Calculated properties

At the r2SCAN+U level, La₁₅AgCu₁₆O₄₈ (space group I4/mmm, No. 139) shows a crystal density of 7.19 g cm⁻³ and an E_hull (compound itself excluded from the hull) of 47 meV atom⁻¹. At the DFT-r2SCAN level, Sc₂Mn₃Ge (space group Ama2, No. 40) shows a magnetic moment of 0.00 Bohr magnetons per atom. At the DFT-r2SCAN level, the (120) surface of MgS (space group P4, No. 75) shows an E_surf of 0.51 J/m2. According to DFT-HSE06, La₂Cu₂Ti₃O₁₀ (space group Cmce, No. 64) (elements: metals) has a lowest E_f (antisite pair) of 2.62 eV. According to DFT-r2SCAN, DyMn4Al8 (space group I4/mmm) has a bulk modulus of 97 GPa. At the DFT-r2SCAN level, CoSn2 (space group I4/mcm) shows a heat of formation of 0.11 eV atom⁻¹. At the derived from HSE06, and from the study of self-trapping (r2SCAN, with the carrier's self-interaction removed), with any spin-orbit correction level, RaSr₂(O₂)₃ (space group C2/m, No. 12) shows a calculated bandgap with any SOC correction, minus the depth of the hole polaron level of 1.65 eV. At the DFT-r2SCAN level, Ag₇(SeO₃)₄ (space group P1, No. 1) shows a crystal density of 6.12 g cm⁻³, an E_hull (compound itself excluded from the hull) of 23 meV atom⁻¹, an E_coh of 3.34 eV atom⁻¹ and a DOS at EF of 0.26 per eV per atom. According to DFT-PBEsol, Sc3CO2 (space group C2/m) has an elastic shear modulus of 132 GPa and an elastic modulus of 318 GPa. According to DFT-r2SCAN, Y2Be2SiO7 (space group C2/c) has a calculated energy gap of 4.67 eV. At the DFT-r2SCAN level, the (210) surface of Mo₃Ir (space group Pm3̄n, No. 223) shows a work function Φ of 4.47 eV. At the r2SCAN+rVV10 level, Tl₂SrCdF₆ (space group Pmma, No. 51) shows a crystal density of 6.92 g cm⁻³, an E_hull (compound itself excluded from the hull) of 26 meV atom⁻¹ and an E_coh of 4.08 eV atom⁻¹.